Calculated properties

Compound & System & Method & Remark & Smallest bond length d(Al–Al) [angstrom] & max. Al-Al bond distance [angstrom] & Length of the Al-Cl bond to the adsorbed species [angstrom] & Length of the Al-Mo bond to the adsorbed species [angstrom] \\
\hline
pristine aluminum (111) substrate & surface Al atom (bonded to 9 Al, and to Cl and Mo of the adsorbate; 0.1 Å above the adsorbate-free surface's top heavy atom) beside the adsorbed product of the step MoOCl4 → MoOCl3* + Cl*, at a coverage of 0.91/nm² & r2SCAN+rVV10 & the product may have lower forms & 2.72 & 2.99 & 2.57 & 2.98 \\